Computed values

Crystal, Symmetry, Case, Method, Remark, Work function [eV]
Ge2Si2C, "Imm2, orthorhombic", "(100) surface, 7.1 Å slab", AM05, "doubtful: the cells may differ in a second way, such as a distortion that only some of them made, so their differences needn't come from the stated change", 4.28
Rh4NiIn5, "P4/mmm, tetragonal", "(101) surface, 9.2 Å slab", HSE06, -, 3.79